{"compound": "otherwise H-covered diamond(001)-2×1", "system": "reaction F* + H* → HF(g) (recombinative desorption) at the two atoms of one dimer (C-F and C-H), 1.01 nm² cell", "method": "r²SCAN+rVV10", "Bader net atomic charge on the reacting F atom, transition state [e]": -0.73, "Bader net atomic charge on the reacting H atom, transition state [e]": 0.46}